DFT results

With r2SCAN+rVV10, we obtain for a 2-atom Cu cluster on α-cristobalite SiO2(101) with 4.9 F per nm² (unreacted with the surface) (remark: this method missed its lab check) an energy of the heaped or upright form less the flat-lying form of -0.11 eV.
Calculations on a 3-atom Re cluster on bare α-Al2O3(0001) (unreacted with the surface) with r2SCAN+rVV10 (remark: this method missed its lab check) yield an energy of the heaped or upright form less the flat-lying form of 0.35 eV.
Calculations on a 6-atom Sn cluster on Ru(0001) (unreacted with the surface) with PBEsol (remark: the same calculation in r2SCAN+rVV10 missed its lab check) yield an energy of the heaped or upright form less the flat-lying form of 1.54 eV.
Calculations on 5-atom Ni nucleus on a Mo(110) substrate (unreacted on the surface) with RPBE (remark: the same calculation in r2SCAN+rVV10 missed its lab check) yield an energy of the heaped or upright form less the flat-lying form of 1.02 eV.
Calculations on 6-atom Bi cluster on H-covered Si(100)-(2×1), each dimer atom bearing one H (unreacted on the surface) with HSE06+D3(BJ)//r2SCAN+rVV10 (remark: the same calculation in r2SCAN+rVV10 missed its lab check; the flat form isn't level) yield an energy of the heaped or upright form less the flat-lying form of -2.24 eV.
Calculations on 4-atom Ta nucleus on an Al(111) substrate (unreacted on the surface) with r2SCAN+rVV10 in VASP (remark: this method missed its lab check; rests on an intact structure that is metastable against reacting with the surface) yield an energy of the heaped or upright form less the flat-lying form of 0.91 eV.
Calculations on a 6-atom Ni cluster on monolayer WSe2 (unreacted with the surface) with r2SCAN+rVV10 (remark: this method missed its lab check; the flat form isn't level) yield an energy of the heaped or upright form less the flat-lying form of -1.36 eV.
Calculations on a 5-atom W cluster on bare AlN(10-10) (unreacted with the surface) with PBEsol (remark: the same calculation in r2SCAN+rVV10 missed its lab check; a larger cell may hold a lower, longer shape) yield an energy of the heaped or upright form less the flat-lying form of 0.54 eV.
Calculations on 3-atom Pd nucleus on a W(110) substrate (unreacted on the surface) with PBEsol (remark: the same calculation in r2SCAN+rVV10 missed its lab check) yield an energy of the heaped or upright form less the flat-lying form of 2.73 eV.
Calculations on a 2-atom W cluster on the bare GaN(10-10) surface (unreacted on the surface) with r2SCAN+rVV10 (remark: this method missed its lab check; rests on an intact structure that is metastable against reacting with the surface) yield an energy of the heaped or upright form less the flat-lying form of 2.39 eV.
Calculations on 3-atom Au nucleus on a Cu(111) substrate (unreacted on the surface) with PBEsol (remark: the same calculation in r2SCAN+rVV10 missed its lab check) yield an energy of the heaped or upright form less the flat-lying form of 1.05 eV.
Calculations on Fe_3 on clean monoclinic HfO2(-111) (unreacted on the surface) with rev-vdW-DF2 (remark: the same calculation in r2SCAN+rVV10 missed its lab check) yield an energy of the heaped or upright form less the flat-lying form of 0.47 eV.
With HSE06+D3(BJ)//r2SCAN+rVV10, we obtain for a 4-atom Cu cluster on monolayer 1T-SnS2 (unreacted with the surface) (remark: the same calculation in r2SCAN+rVV10 missed its lab check; rests on an intact structure that is metastable against reacting with the surface; the flat form isn't level) an energy of the heaped or upright form less the flat-lying form of 0.31 eV.
With RPBE, we obtain for a 2-atom Rh cluster on Rh(111) (unreacted with the surface) (remark: the same calculation in r2SCAN+rVV10 missed its lab check) an energy of the heaped or upright form less the flat-lying form of 2.08 eV.
With r2SCAN+rVV10, we obtain for Au_3 cluster on the clean Ti-terminated TiN(111) surface (unreacted on the surface) (remark: this method missed its lab check; the program warned about an electronic state; the slab's magnetism may be an artefact) an energy of the heaped or upright form less the flat-lying form of 1.89 eV.
Calculations on a 6-atom Nb cluster on monolayer MoS2 (unreacted with the surface) with HSE06+D3(BJ)//r2SCAN+rVV10 (remark: the same calculation in r2SCAN+rVV10 missed its lab check) yield an energy of the heaped or upright form less the flat-lying form of -2.07 eV.
With PBEsol, we obtain for Rh4 adsorbed on clean wurtzite ZnO(10-10) (unreacted on the surface) (remark: the same calculation in r2SCAN+rVV10 missed its lab check; its magnetic state differs between methods; the flat form isn't level) an energy of the heaped or upright form less the flat-lying form of -0.28 eV.
Calculations on an adsorbed rhodium cluster of 4 atoms on clean α-MoO3(010) (unreacted on the surface) with r2SCAN+rVV10 (remark: this method missed its lab check; an atom lies within the surface) yield an energy of the heaped or upright form less the flat-lying form of -0.28 eV.
With r2SCAN+rVV10, we obtain for 6-atom Mo nucleus on a Pt(111) substrate (unreacted on the surface) (remark: this method missed its lab check; rests on an intact structure that is metastable against reacting with the surface; the program warned about an electronic state) an energy of the heaped or upright form less the flat-lying form of 0.53 eV.
Calculations on an adsorbed silver cluster of 4 atoms on clean distorted cubic TaN(100) (unreacted on the surface) with r2SCAN+rVV10 (remark: this method missed its lab check; the slab's magnetism may be an artefact; a soft, vacancy-free slab, unlike the real crystal) yield an energy of the heaped or upright form less the flat-lying form of 0.67 eV.
With HSE06+D3(BJ)//r2SCAN+rVV10, we obtain for a 4-atom W cluster on monolayer 1T-PtSe2 (unreacted with the surface) (remark: the same calculation in r2SCAN+rVV10 missed its lab check; rests on an intact structure that is metastable against reacting with the surface; the flat form isn't level) an energy of the heaped or upright form less the flat-lying form of -0.48 eV.
Calculations on a 3-atom Ta cluster on monolayer 1T-HfS2 (unreacted with the surface) with rev-vdW-DF2 (remark: the same calculation in r2SCAN+rVV10 missed its lab check; a much lower form may have been missed; rests on an intact structure that is metastable against reacting with the surface) yield an energy of the heaped or upright form less the flat-lying form of 0.13 eV.
With RPBE, we obtain for 6-atom Ag nucleus on an Ir(111) substrate (unreacted on the surface) (remark: the same calculation in r2SCAN+rVV10 missed its lab check) an energy of the heaped or upright form less the flat-lying form of 0.35 eV.
With r2SCAN+rVV10, we obtain for a 4-atom Au cluster on the bare MgO(100) surface (unreacted on the surface) (remark: this method missed its lab check; the flat form isn't level) an energy of the heaped or upright form less the flat-lying form of -0.59 eV.
With PBEsol, we obtain for a 6-atom Ag cluster on Ti(0001) (unreacted with the surface) (remark: the same calculation in r2SCAN+rVV10 missed its lab check; a larger cell may hold a lower, longer shape; the program warned about an electronic state; the slab's magnetism may be an artefact) an energy of the heaped or upright form less the flat-lying form of 1.22 eV.
Calculations on a 6-atom Ir cluster on the bare TaC(100) surface (unreacted on the surface) with RPBE (remark: the same calculation in r2SCAN+rVV10 missed its lab check) yield an energy of the heaped or upright form less the flat-lying form of -0.46 eV.
With RPBE, we obtain for a 6-atom Cu cluster on bare tetragonal W2N(001), of the β-Mo2N type (unreacted with the surface) (remark: the same calculation in r2SCAN+rVV10 missed its lab check; the surface is metastable, as it has a lower form; the flat form isn't level) an energy of the heaped or upright form less the flat-lying form of 2.22 eV.
Calculations on a 4-atom Ni cluster on bare β-Si3N4(0001) (unreacted with the surface) with HSE06+D3(BJ)//r2SCAN+rVV10 (remark: the same calculation in r2SCAN+rVV10 missed its lab check; an atom lies within the surface; the program warned about an electronic state; the surface is metastable, as it has a lower form) yield an energy of the heaped or upright form less the flat-lying form of 0.84 eV.
With RPBE, we obtain for a 4-atom palladium cluster supported on bare β-Mo2N(001) (unreacted on the surface) (remark: the same calculation in r2SCAN+rVV10 missed its lab check) an energy of the heaped or upright form less the flat-lying form of 1.91 eV.
With RPBE, we obtain for Ru_6 cluster on the clean W-terminated WC(0001) surface (unreacted on the surface) (remark: the same calculation in r2SCAN+rVV10 missed its lab check) an energy of the heaped or upright form less the flat-lying form of 2.85 eV.
Calculations on a 2-atom Cu cluster on the bare InP(110) surface (unreacted on the surface) with HSE06+D3(BJ)//r2SCAN+rVV10 (remark: the same calculation in r2SCAN+rVV10 missed its lab check; rests on an intact structure that is metastable against reacting with the surface) yield an energy of the heaped or upright form less the flat-lying form of 0.88 eV.
Calculations on Sb_5 on single-layer WS2 (unreacted on the surface) with rev-vdW-DF2 (remark: the same calculation in r2SCAN+rVV10 missed its lab check) yield an energy of the heaped or upright form less the flat-lying form of -0.85 eV.